Relaxed structures from a DFT study of AlH(CH3) adsorbed on Al/Ni-terminated NiAl(110) precovered with 22.4 Ni per nm²

They can include metastable forms and reference structures, such as a clean host or a free molecule. Learned potentials proposed many of the starting structures, and made any amorphous part.

A slab (Al33CH4Ni53), relaxed in rev-vdW-DF2 with the first 32 atoms held:
91
Lattice="9.9787 0 0 -3.3262 9.408 0 0 0 25" pbc="T T F"
Ni 0 0 6
Al 2.495 0 6
Ni 4.989 0 6
Al 7.484 0 6
Al -0.832 2.352 6
Ni 1.663 2.352 6
Al 4.158 2.352 6
Ni 6.652 2.352 6
Ni -1.663 4.704 6
Al 0.832 4.704 6
Ni 3.326 4.704 6
Al 5.821 4.704 6
Al -2.495 7.056 6
Ni 0 7.056 6
Al 2.495 7.056 6
Ni 4.989 7.056 6
Al 0.832 1.176 8.037
Ni 3.326 1.176 8.037
Al 5.821 1.176 8.037
Ni 8.316 1.176 8.037
Ni 0 3.528 8.037
Al 2.495 3.528 8.037
Ni 4.989 3.528 8.037
Al 7.484 3.528 8.037
Al -0.832 5.88 8.037
Ni 1.663 5.88 8.037
Al 4.158 5.88 8.037
Ni 6.653 5.88 8.037
Ni -1.663 8.232 8.037
Al 0.832 8.232 8.037
Ni 3.326 8.232 8.037
Al 5.821 8.232 8.037
Ni -0.002 0.003 9.986
Al 4.163 2.392 10.008
Ni 6.655 2.354 10.004
Al 5.789 4.689 10.005
Al -2.459 7.066 10.017
Al -0.835 9.371 10.016
Al 7.493 0.019 10.066
Al 9.134 2.336 10.068
Ni 1.688 2.411 10.069
Ni -1.624 4.732 10.087
Al 0.846 4.73 10.114
Al 2.472 7.032 10.098
Ni 4.943 7.013 10.067
Ni 1.64 9.365 10.081
Ni 3.317 4.715 10.253
Ni 0.004 7.053 10.255
Ni 3.33 1.192 11.836
Ni 6.64 5.864 11.84
Al 0.858 1.194 11.944
Al 5.828 8.199 11.934
Al 5.81 1.189 11.985
Ni -0.026 3.51 12.006
Ni 4.999 3.534 12.013
Al 7.475 3.528 11.995
Ni -1.663 8.23 12.038
Ni 3.311 8.254 11.979
Ni 1.668 5.889 12.145
Ni 8.323 1.16 12.354
Al 2.504 3.486 12.474
Al -0.903 5.868 12.462
Al 4.215 5.904 12.504
Al 0.814 8.305 12.468
Ni -3.157 9.288 13.784
Ni 2.293 0.72 13.941
Ni 6.468 2.473 13.903
Ni 4.337 1.645 13.961
Ni 6.548 4.76 13.964
Ni 6.721 6.991 13.982
Ni 4.745 8.303 14.021
Ni 6.232 0.243 14.101
Ni 0.392 2.114 14.08
Ni 8.499 3.413 14.123
Ni 0.581 4.384 14.156
Ni 2.684 7.39 14.162
Ni 2.659 5.175 14.344
Ni 0.594 6.618 14.297
Ni 4.516 3.865 14.359
Ni -1.268 7.939 14.483
Ni 2.441 2.899 14.812
Ni -1.438 5.627 14.815
Ni 0.845 8.875 14.817
Ni 8.335 1.121 14.865
Ni 4.725 6.145 14.876
Al 6.156 8.569 15.98
H 8.624 0.817 16.337
H 7.136 7.077 17.822
C 6.664 8.069 17.798
H -2.601 8.804 18.201
H 5.781 8.056 18.456

A slab (Al33CH4Ni53), relaxed in rev-vdW-DF2 with the first 32 atoms held:
91
Lattice="9.9787 0 0 -3.3262 9.408 0 0 0 25" pbc="T T F"
Ni 0 0 6
Al 2.495 0 6
Ni 4.989 0 6
Al 7.484 0 6
Al -0.832 2.352 6
Ni 1.663 2.352 6
Al 4.158 2.352 6
Ni 6.652 2.352 6
Ni -1.663 4.704 6
Al 0.832 4.704 6
Ni 3.326 4.704 6
Al 5.821 4.704 6
Al -2.495 7.056 6
Ni 0 7.056 6
Al 2.495 7.056 6
Ni 4.989 7.056 6
Al 0.832 1.176 8.037
Ni 3.326 1.176 8.037
Al 5.821 1.176 8.037
Ni 8.316 1.176 8.037
Ni 0 3.528 8.037
Al 2.495 3.528 8.037
Ni 4.989 3.528 8.037
Al 7.484 3.528 8.037
Al -0.832 5.88 8.037
Ni 1.663 5.88 8.037
Al 4.158 5.88 8.037
Ni 6.653 5.88 8.037
Ni -1.663 8.232 8.037
Al 0.832 8.232 8.037
Ni 3.326 8.232 8.037
Al 5.821 8.232 8.037
Ni 0.004 0.004 9.986
Al 4.154 2.391 10.01
Ni 6.655 2.357 9.986
Al 5.792 4.692 10.007
Al -2.457 7.065 10.01
Al -0.833 9.376 10.007
Al 7.493 0.013 10.072
Al 9.132 2.331 10.071
Ni 1.678 2.406 10.089
Ni -1.617 4.736 10.089
Al 0.849 4.728 10.118
Al 2.478 7.032 10.102
Ni 4.946 7.016 10.077
Ni 1.64 9.354 10.077
Ni 3.319 4.714 10.252
Ni 0.012 7.053 10.252
Ni 3.314 1.177 11.841
Ni 6.658 5.868 11.841
Al 5.795 1.204 11.938
Al 5.855 8.217 11.938
Al 0.835 1.17 11.983
Ni -0.024 3.494 12.01
Ni 5 3.539 12.008
Al 7.477 3.529 11.984
Ni -1.656 8.245 12.007
Ni 3.327 8.232 12
Ni 1.679 5.902 12.144
Ni 8.297 1.15 12.393
Al 2.508 3.481 12.461
Al -0.881 5.877 12.461
Al 4.233 5.909 12.52
Al 0.834 8.313 12.52
Ni 6.455 2.466 13.865
Ni -3.152 9.26 13.864
Ni 6.211 0.227 14.027
Ni 2.294 0.708 13.963
Ni 4.333 1.627 13.957
Ni 6.556 4.75 13.963
Ni 6.742 6.979 13.957
Ni 4.797 8.283 14.028
Ni 0.374 2.087 14.116
Ni 8.496 3.399 14.116
Ni 0.589 4.361 14.149
Ni 4.519 3.853 14.347
Ni 2.672 5.168 14.323
Ni 0.656 6.594 14.322
Ni -1.2 7.897 14.347
Ni 2.733 7.392 14.357
Ni 2.439 2.889 14.801
Ni -1.415 5.614 14.8
Ni 8.279 1.124 14.874
Ni 4.747 6.124 14.895
Ni 0.866 8.869 14.894
Al 3.737 8.82 16.17
H 8.141 0.937 16.389
C 3.386 8.328 18.028
H 2.756 7.43 18.09
H 2.875 9.153 18.549
H 4.332 8.13 18.556

A slab (Al33CH4Ni53, net moment 5.1 μB), relaxed in rev-vdW-DF2 with the first 32 atoms held:
91
Lattice="9.9787 0 0 -3.3262 9.408 0 0 0 25" pbc="T T F"
Ni 0 0 6
Al 2.495 0 6
Ni 4.989 0 6
Al 7.484 0 6
Al -0.832 2.352 6
Ni 1.663 2.352 6
Al 4.158 2.352 6
Ni 6.652 2.352 6
Ni -1.663 4.704 6
Al 0.832 4.704 6
Ni 3.326 4.704 6
Al 5.821 4.704 6
Al -2.495 7.056 6
Ni 0 7.056 6
Al 2.495 7.056 6
Ni 4.989 7.056 6
Al 0.832 1.176 8.037
Ni 3.326 1.176 8.037
Al 5.821 1.176 8.037
Ni 8.316 1.176 8.037
Ni 0 3.528 8.037
Al 2.495 3.528 8.037
Ni 4.989 3.528 8.037
Al 7.484 3.528 8.037
Al -0.832 5.88 8.037
Ni 1.663 5.88 8.037
Al 4.158 5.88 8.037
Ni 6.653 5.88 8.037
Ni -1.663 8.232 8.037
Al 0.832 8.232 8.037
Ni 3.326 8.232 8.037
Al 5.821 8.232 8.037
Ni 6.652 2.346 10.009
Al 4.157 2.385 9.998
Al 5.816 4.699 10.014
Al -2.446 7.076 10.035
Al -0.848 9.364 10.043
Ni 6.632 9.398 10.007
Al 9.131 2.322 10.063
Ni 1.673 2.381 10.081
Ni -1.615 4.728 10.08
Al 0.856 4.707 10.09
Ni 4.977 7.021 10.085
Al 2.504 7.051 10.069
Ni 1.643 9.372 10.066
Al 4.159 9.407 10.084
Ni 3.34 4.718 10.189
Ni 0.026 7.055 10.169
Ni 3.294 1.233 11.846
Ni 6.704 5.87 11.87
Al 0.842 1.141 12.007
Al 5.801 1.187 11.978
Ni -0.022 3.467 11.995
Ni 5.016 3.524 11.972
Al 7.485 3.529 12.007
Ni 1.757 5.887 12.023
Ni 3.31 8.199 12.035
Al 5.832 8.205 12.003
Ni -1.643 8.189 12.13
Ni 8.306 1.141 12.24
Al -0.791 5.851 12.297
Al 0.829 8.417 12.34
Al 2.513 3.534 12.409
Al 4.299 5.899 12.533
Ni 6.45 2.436 13.891
Ni -3.252 9.28 13.921
Ni 2.237 0.766 14.003
Ni 4.305 1.673 13.953
Ni 6.573 4.749 13.994
Ni 0.747 6.811 14.024
Ni 6.704 6.996 13.993
Ni 6.122 0.128 14.081
Ni 0.358 2.15 14.109
Ni 8.503 3.45 14.135
Ni 0.626 4.481 14.07
Ni 4.655 8.191 14.109
Ni 4.484 3.933 14.269
Ni 2.695 5.413 14.298
Ni -1.339 5.692 14.642
Ni 8.232 1.121 14.713
Ni 2.416 3.027 14.729
Ni -1.321 7.988 14.689
Ni 0.784 8.969 15.028
Ni 4.793 6.104 15.067
Ni 2.685 7.492 15.241
H -0.768 9.33 15.516
Al 0.272 6.858 16.296
C 0.22 6.362 18.185
H 0.944 5.555 18.378
H -0.781 6.004 18.466
H 0.479 7.218 18.825
